Computed values

one added water molecule (whole or as two hydroxyls) in amorphous In2O3, at a site beside a void where it rests at charge 0 as two hydroxyls, with O bonded to In at 2.15 Å, In at 2.17 Å, In at 2.19 Å, and O bonded to In at 2.14 Å, In at 2.17 Å, Fermi level at the conduction band minimum, against water vapour by DD-PBE0 (remark: a learned potential made the glass; not checked against measurements, and a related check on crystals missed; without dispersion; one site in one model) → energy of formation for charge state 0 -0.88 eV
STHs (O-O peroxide defect, q = +2) in a-In-Zn-O (In/Zn = 2/1), on atoms within a few Å of an O site at the top of the valence band, originally bonded to Zn at 1.89 Å, In at 2.05 Å, Zn at 2.10 Å, In at 2.19 Å, Fermi level at the conduction band minimum, against the perfect film by DD-PBE0 (remark: a learned potential made the glass; not checked against measurements, and a related check on crystals missed; one site in one model; includes a lasting rearrangement of the glass) → energy of formation for charge state +2 2.99 eV
Mo(cyclo[C(CHCH$_{3}$)CHCHCHCHCH])(ads) on molybdenum (110) by RPBE//rev-vdW-DF2 (remark: the same calculation in rev-vdW-DF2 missed its lab check) → formation energy, ΔE$_{form}$, using solid Mo, CH$_{4}$ gas and H$_{2}$ gas as references 9.24 eV
Ru(CH3C(CH2)C(CH2)CH2) adsorbed on Ru(10-15) by r2SCAN+rVV10//rev-vdW-DF2 (remark: the same calculation in rev-vdW-DF2 missed its lab check) → formation energy, ΔE$_{form}$, using solid Ru, CH$_{4}$ gas and H$_{2}$ gas as references 3.60 eV
a-InGaZnO (In:Ga:Zn = 2:3:1) with one O atom replaced by N, O site originally coordinated by two Ga (1.88, 2.02 Å), Zn (2.12 Å) and In (2.22 Å), E$_{F}$ at the CBM, referenced to ½N$_{2}$ and ½O$_{2}$ by HSE06 (remark: a learned potential made the glass; not checked against measurements, and a related check on crystals missed; one site in one model) → energy of formation for charge state +1 6.20 eV, energy of formation for charge state -1 3.55 eV
H_i near the interfaces of the Hf$_{0.5}$Zr$_{0.5}$O$_{2}$/SiO$_{2}$/Si(001) stack, 2.8 Å into the amorphous SiO2 from interface 3, the second interface of SiO2 with Hf0.5Zr0.5O2, bonded to 1 O at charge +1, bonded to 1 Si at charge -1, Fermi level at the VBM of Si, against H2 molecules by r²SCAN (remark: one site in one model; not checked against measurements) → formation energy for a defect charge of +1 0.23 eV
a-InGaZnO (In:Ga:Zn = 1:1:2) with one O atom replaced by N, O site with d(O–Ga) = 1.92 Å, d(O–Zn) = 1.94, 2.03 Å and d(O–In) = 2.20 Å in the defect-free cell, ε$_{F}$ at CBM, μ = ½E(N$_{2}$) and ½E(O$_{2}$) by HISS (remark: a learned potential made the glass; not checked against measurements, and a related check on crystals missed; a single hole may be bound too weakly; one site in one model) → energy of formation for charge state 0 5.13 eV
a-InGaZnO (In:Ga:Zn = 1:1:4) with one O atom replaced by F, E$_{F}$ at CBM, vs. ½F$_{2}$ and ½O$_{2}$, original O-site coordination: 1 Ga (1.82 Å) + 2 Zn (1.90, 1.94 Å) by HSE06 (relaxed in HSE06) (remark: a learned potential made the glass; not checked against measurements; one site in one model) → energy of formation for charge state +1 -0.38 eV, energy of formation for charge state -1 0.32 eV
an interstitial O2 molecule in amorphous In-Ga oxide (In:Ga = 2:1), at a site beside a void where it rests at charge 0 as a triplet O2 molecule, with O bonded to Ga at 2.33 Å, and O bonded to In at 2.41 Å, Fermi level at the conduction band minimum, against O2 gas by HSE06 (relaxed in HSE06) (remark: a learned potential made the glass; not checked against measurements, and a related check on crystals missed; without dispersion; one site in one model) → energy of formation for charge state 0 2.04 eV, energy of formation for charge state -1 0.78 eV
a-InGaZnO (In:Ga:Zn = 4:1:1) with one O atom replaced by N, O site with original O–In bond lengths of 2.12, 2.15, 2.17 and 2.20 Å, E$_{F}$ at the CBM, referenced to ½N$_{2}$ and ½O$_{2}$ by HSE06 (remark: a learned potential made the glass; not checked against measurements, and a related check on crystals missed; one site in one model) → energy of formation for charge state +1 5.41 eV, energy of formation for charge state -1 4.16 eV
single F-for-O substitution in a low-density model of amorphous InGaZnO$_{4}$ at 5.24 g/cm³, in place of an O atom that was bonded to Ga at 1.84 and 1.84 Å and Zn at 2.04 Å, Fermi level at the bottom of the conduction band, with 1/2 F$_{2}$ and 1/2 O$_{2}$ as references by HSE06 (relaxed in HSE06) (remark: a learned potential made the glass; not checked against measurements; one site in one model; the ion has left its site, so it's more like an interstitial near a neutral vacancy) → energy of formation for charge state -1 0.52 eV
SiH3SiH2 adsorbed on Si/Ti-terminated C54-TiSi2(131) (axes a < b < c) by optB88-vdW//rev-vdW-DF2 (remark: the same calculation in rev-vdW-DF2 missed its lab check; an adsorbate has partly split) → formation energy relative to SiH$_{4}$(g) and H$_{2}$(g) -1.69 eV
cyclo-CH$_{2}$CH$_{2}$CH$_{2}$CHCHCH adsorbed on the N/Ti-terminated TiN(100) surface by optB88-vdW//rev-vdW-DF2 (remark: the same calculation in rev-vdW-DF2 missed its lab check) → formation energy relative to CH$_{4}$(g) and H$_{2}$(g) 4.72 eV
Mo(cyclo[CCHCHCHCHCH]) adsorbed on Mo/N-terminated β-Mo2N(001) by rev-vdW-DF2 (remark: this method missed its lab check) → formation energy, ΔE$_{form}$, using solid Mo, CH$_{4}$ gas and H$_{2}$ gas as references 6.54 eV
interstitially incorporated C close to where the SiO$_{2}$ film meets the 4H-SiC(11$\bar{2}$0) substrate, 0.9 Å into the amorphous SiO2 from interface 1, bonded to 1 C + 1 O at charge +2, bonded to 1 O at charge -2, Fermi level at the VBM of 4H-SiC, against graphite by HSE06 (remark: one site in one model; includes a wider rearrangement of the stack; not checked against measurements) → formation energy for a defect charge of +1 1.21 eV
CH$_{2}$CHO/Ir(111) adsorption system by RPBE//rev-vdW-DF2 (remark: the same calculation in rev-vdW-DF2 missed its lab check) → energy of formation from CH$_{4}$(g), H$_{2}$O(g) and H$_{2}$(g) 3.04 eV